Simulation summary

| Formula | Symmetry | Theory | Result |
|---|---|---|---|
| In1 Y5 Zn4 | P4/mmm, #123 | r2SCAN meta-GGA | 4d-projected local density of states at the Fermi level per eV per yttrium atom 1.33; 3d-projected local density of states at the Fermi level per eV per zinc atom 0.023; 5s-projected local density of states at the Fermi level per eV per indium atom 0.044; 5p-projected local density of states at the Fermi level per eV per indium atom 0.26 |
| Y7Pt2Bi2 | Imm2 | r2SCAN meta-GGA | 4d-projected local density of states at the Fermi level per eV per yttrium atom 0.88; 5d-projected local density of states at the Fermi level per eV per platinum atom 0.14; 6s-projected local density of states at the Fermi level per eV per bismuth atom 0.011; 6p-projected local density of states at the Fermi level per eV per bismuth atom 0.11 |
| Pd7 Si2 Y1 | I4/mmm, #139 | r2SCAN meta-GGA | 4d-projected local density of states at the Fermi level per eV per yttrium atom 0.26; 4d-projected local density of states at the Fermi level per eV per palladium atom 0.13; 3p-projected local density of states at the Fermi level per eV per silicon atom 0.32 |
| Ca4InBi | P4/mmm | r2SCAN meta-GGA | 3d-projected local density of states at the Fermi level per eV per calcium atom 0.047; 5s-projected local density of states at the Fermi level per eV per indium atom 0.002; 5p-projected local density of states at the Fermi level per eV per indium atom 0.19; 6s-projected local density of states at the Fermi level per eV per bismuth atom 0.001; 6p-projected local density of states at the Fermi level per eV per bismuth atom 0.002 |
| Al2 Ce1 O6 Yb1 | Imm2, #44 | r²SCAN+U | 5d-projected local density of states at the Fermi level per eV per cerium atom 0.011; 4f-projected local density of states at the Fermi level per eV per cerium atom 4.51; 5d-projected local density of states at the Fermi level per eV per ytterbium atom 0.025; 4f-projected local density of states at the Fermi level per eV per ytterbium atom 4.45; 3p-projected local density of states at the Fermi level per eV per aluminum atom 0.003; 2p-projected local density of states at the Fermi level per eV per oxygen atom 0.045 |
| Zr6RuN | P-1 | r2SCAN meta-GGA | 4d-projected local density of states at the Fermi level per eV per zirconium atom 0.58; 4d-projected local density of states at the Fermi level per eV per ruthenium atom 0.21; 2p-projected local density of states at the Fermi level per eV per nitrogen atom 0.048 |
| RhZn6 | Cmmm | r2SCAN meta-GGA | 4d-projected local density of states at the Fermi level per eV per rhodium atom 0.53; 3d-projected local density of states at the Fermi level per eV per zinc atom 0.008 |
| Au1 S5 Y6 | C2/m, #12 | r2SCAN meta-GGA | 4d-projected local density of states at the Fermi level per eV per yttrium atom 0.55; 5d-projected local density of states at the Fermi level per eV per gold atom 0.046; 3p-projected local density of states at the Fermi level per eV per sulfur atom 0.067 |